Q: What does PBEsol on rescaled r2SCAN geometries give for a free-standing 0.44 nm diameter [111] nanowire of OsSi (Pm-3m) (6 atoms per repeat, as Os3Si3, 300 K, current along the wire) (remark: not checked against measurements)?
A: The ballistic conductance (Fermi level shifted by -0.2 eV) is 3.93 G₀, the ballistic conductance (Fermi level shifted by -0.1 eV) is 3.92 G₀, the ballistic conductance (Fermi level shifted by +0.1 eV) is 2.60 G₀ and the ballistic conductance (Fermi level shifted by +0.2 eV) is 3.22 G₀.

Task: estimate the PBEsol + non-self-consistent spin-orbit coupling on rescaled r2SCAN geometries result for a free-standing [010] nanowire (d = 0.47 nm) of PdSi (Pnma) (4-atom Pd2Si2 repeat unit, axial transport at 300 K) (remark: not checked against measurements; gapped, so only thermal carriers conduct and the value is very unsure).
Answer: ballistic conductance 0.183 G₀, ballistic conductance per cross-sectional area 0.0836 ×10¹⁵ S/m², ratio to the bulk's ballistic conductance per area 0.170 and ratio to the bulk's conductivity (at the same constant relaxation time) 0.107

Task: estimate the r²SCAN result for a free-standing [100] nanowire (d = 0.61 nm) of Ru2Si (Pnma) (12-atom Ru8Si4 repeat unit, axial transport at 300 K) (remark: not checked against measurements; magnetic here, unlike the bulk, perhaps spuriously; functionals differ widely on its moments; gapped, so only thermal carriers conduct and the value is very unsure).
Answer: ballistic conductance 0.295 G₀, ballistic conductance per cross-sectional area 0.0770 ×10¹⁵ S/m², ratio to the bulk's ballistic conductance per area 0.154 and ratio to the bulk's conductivity (at the same constant relaxation time) 0.0799

Task: estimate the PBEsol on rescaled r2SCAN geometries result for a free-standing 0.97 nm diameter [10-10] nanowire of NbSi2 (P6222) (42 atoms per repeat, as Nb14Si28, 300 K, current along the wire) (remark: not checked against measurements).
Answer: ballistic conductance 2.50 G₀, ballistic conductance per cross-sectional area 0.264 ×10¹⁵ S/m², ratio to the bulk's ballistic conductance per area 0.758 and ratio to the bulk's conductivity (at the same constant relaxation time) 0.560

Q: What does PBEsol on rescaled r2SCAN geometries give for a free-standing [001] nanowire (d = 0.44 nm) of HfAl3 (I4/mmm) (D0₂₂ structure, 8 atoms per repeat, Al6Hf2, 300 K, current along the wire axis) (remark: not checked against measurements; partly reconstructed from the ideal cut; very sensitive to the Fermi level)?
A: The ballistic conductance (Fermi level shifted by -0.2 eV) is 2.25 G₀, the ballistic conductance (Fermi level shifted by -0.1 eV) is 1.78 G₀, the ballistic conductance (Fermi level shifted by +0.1 eV) is 1.03 G₀ and the ballistic conductance (Fermi level shifted by +0.2 eV) is 1.34 G₀.

Q: What does PBEsol + non-self-consistent spin-orbit coupling on rescaled r2SCAN geometries give for a free-standing [100] nanowire (d = 0.94 nm) of RhSi (Pnma) (28-atom Rh14Si14 repeat unit, axial transport at 300 K) (remark: not checked against measurements; partly reconstructed from the ideal cut)?
A: The ballistic conductance (Fermi level shifted by -0.2 eV) is 2.42 G₀, the ballistic conductance (Fermi level shifted by -0.1 eV) is 1.32 G₀, the ballistic conductance (Fermi level shifted by +0.1 eV) is 2.36 G₀ and the ballistic conductance (Fermi level shifted by +0.2 eV) is 1.67 G₀.

Task: estimate the r²SCAN result for a free-standing [2-1-10] nanowire (d = 0.83 nm) of TaSi2 (P6222) (18-atom Ta6Si12 repeat unit, axial transport at 300 K) (remark: not checked against measurements; partly reconstructed from the ideal cut).
Answer: ballistic conductance 3.35 G₀, ballistic conductance per cross-sectional area 0.478 ×10¹⁵ S/m², ratio to the bulk's ballistic conductance per area 1.28 and ratio to the bulk's conductivity (at the same constant relaxation time) 1.40

Q: What does PBEsol on rescaled r2SCAN geometries give for a free-standing [100] nanowire (d = 0.75 nm) of Al3Os2 (I4/mmm) (10-atom Al6Os4 repeat unit, axial transport at 300 K) (remark: not checked against measurements; functionals differ widely on its moments)?
A: The ballistic conductance is 5.41 G₀, the ballistic conductance per cross-sectional area is 0.953 ×10¹⁵ S/m², the ratio to the bulk's ballistic conductance per area is 1.71, the ratio to the bulk's conductivity (at the same constant relaxation time) is 1.03 and the share of the ballistic conductance in the majority spin channel is 55 %.

Q: What does RPBE on rescaled r2SCAN geometries give for a free-standing [10-10] nanowire (d = 0.74 nm) of Al3Ni2 (P-3m1) (22-atom Al14Ni8 repeat unit, axial transport at 300 K) (remark: not checked against measurements; partly reconstructed from the ideal cut; a lower structure may have been missed)?
A: The ballistic conductance (Fermi level shifted by -0.2 eV) is 2.33 G₀, the ballistic conductance (Fermi level shifted by -0.1 eV) is 2.69 G₀, the ballistic conductance (Fermi level shifted by +0.1 eV) is 2.45 G₀ and the ballistic conductance (Fermi level shifted by +0.2 eV) is 2.86 G₀.